An N atom (bonded to 2 C and Si) of intact adsorbed SiH3(NEt2) on Ru(0001) with a quarter monolayer of atomic oxygen adsorbed at hcp hollows in a (2×2) arrangement (coverage = 0.99/nm2) was studied in r²SCAN on r²SCAN+rVV10 geometries (remark: at best metastable, as a reacted form is lower), where its ground-state QTAIM charge of N equals -1.56 e. Within r²SCAN on r²SCAN+rVV10 geometries, an N atom (in C12H30N4W; bonded to 2 C and W, and to Hf of the surface; N-C 1.47 to 1.48 Å, N-W 2.17 Å, N-surface Hf 2.47 Å) of reacted W(NtBu)2(NMe2)2 (turned into C12H31N4OW (with OH from the slab, on Hf and O)) on monoclinic HfO2(-111) hydroxylated to 2.3 bridged and 2.3 terminal OH groups/nm² (coverage = 0.57/nm2) (remark: other products may be lower) is found to have a ground-state QTAIM charge of N of -1.26 e, a Q_Bader of N (final state, incl. core-hole charge) of -1.19 e and a screening electrons gained by the adsorbate with the core hole (Bader count, which overstates charge transfer) of 0.20. Within r²SCAN on r²SCAN+rVV10 geometries, a surface N atom (bonded to 2 Si, and to Ga of the adsorbate; 0.2 Å below the adsorbate-free surface's top heavy atom) beside intact adsorbed GaEt3 on β-Si3N4 (0001) surface without adsorbates (coverage = 0.67/nm2) (remark: the surface is metastable, as it has a lower form; partly dissociated, with a bond stretched by over 18%; at best metastable, as a reacted form is lower) is found to have a ground-state QTAIM charge of N of -2.10 e and a Q_Bader of N (final state, incl. core-hole charge) of -1.61 e. A surface N atom (bonded to 3 Ga, and to Si of the adsorbate; 0.1 Å above the adsorbate-free surface's top heavy atom; one of 2 alike) beside reacted Si2Cl6 (split into Cl4Si2 (on Ga and N) and 2 × Cl (on Ga)) on clean (10-10)-oriented GaN surface (coverage = 1.01/nm2) was studied in r²SCAN on r²SCAN+rVV10 geometries (remark: other products may be lower), where its ground-state QTAIM charge of N equals -1.86 e and its Q_Bader of N (final state, incl. core-hole charge) equals -1.50 e.